{"formula": "ScIn2GaN4", "sg": "Cmmm", "case": "(001) plane strained biaxially by +1.2%", "xc": "DFT (PBE)", "strain energy [meV per atom]": 2.648, "mean in-plane stress σ∥ (positive = tensile) [GPa]": 2.967}